Calculated properties

We ran r2SCAN meta-GGA on Ir$_{4}$LaCsGe$_{4}$ (P4/nmm, no. 129) and found that its D$_{calc}$ is 10.03 g/cm³, its cohesive energy (E$_{coh}$) is 5.46 eV per atom and its total density of states (TDOS) at E$_{F}$ is 0.389 per eV per atom. We ran r2SCAN meta-GGA on In$_{2}$Mg$_{9}$O$_{12}$ (C2/m, no. 12) and found that its D$_{calc}$ is 4.52 g/cm³, its E$_{hull}$ (compound itself excluded from the hull) is 50 meV atom⁻¹ and its cohesive energy (E$_{coh}$) is 5.04 eV per atom. We ran r2SCAN meta-GGA on ThGe (P63/mmc) and found that its D$_{calc}$ is 8.72 g/cm³, its E$_{hull}$ (compound itself excluded from the hull) is 170 meV atom⁻¹, its cohesive energy (E$_{coh}$) is 5.65 eV per atom and its total density of states (TDOS) at E$_{F}$ is 0.29 per eV per atom. Experiment gives ThGe (NaCl type, Fm-3m) a density of 9.15 g/cm³ (pycnometry). When vanadia (C2/m, no. 12) is calculated with r2SCAN+D4, the D$_{calc}$ is 3.00 g/cm³ and the E$_{hull}$ (compound itself excluded from the hull) is 52 meV atom⁻¹. Experimentally, V2O5 (α, Pmmn) has a density of 3.4 g/cm³. We ran r2SCAN meta-GGA on Au$_{2}$Pt$_{3}$Mg$_{3}$B (C2/m, no. 12) and found that its D$_{calc}$ is 12.49 g/cm³, its E$_{hull}$ (compound itself excluded from the hull) is 107 meV atom⁻¹, its cohesive energy (E$_{coh}$) is 4.45 eV per atom and its total density of states (TDOS) at E$_{F}$ is 0.28 per eV per atom. We ran r2SCAN meta-GGA on In$_{2}$Rh (Fddd, no. 70) and found that its D$_{calc}$ is 9.30 g/cm³, its E$_{hull}$ (compound itself excluded from the hull) is 24 meV atom⁻¹, its cohesive energy (E$_{coh}$) is 3.83 eV per atom and its total density of states (TDOS) at E$_{F}$ is 0.48 per eV per atom. We ran r2SCAN+rVV10 on AgTaO3 (R-3c) and found that its D$_{calc}$ is 9.32 g/cm³, its E$_{hull}$ (compound itself excluded from the hull) is -7 meV atom⁻¹ and its cohesive energy (E$_{coh}$) is 6.28 eV per atom. When AgTaO3 (perovskite type) is measured, the density is 9.244 g/cm³ (X-ray cell volume). When TaMgN$_{2}$ (R$\bar{3}$m, no. 166) is calculated with r2SCAN meta-GGA, the D$_{calc}$ is 9.36 g/cm³, the E$_{hull}$ (compound itself excluded from the hull) is 95 meV atom⁻¹, the cohesive energy (E$_{coh}$) is 6.07 eV per atom and the total density of states (TDOS) at E$_{F}$ is 0.25 per eV per atom.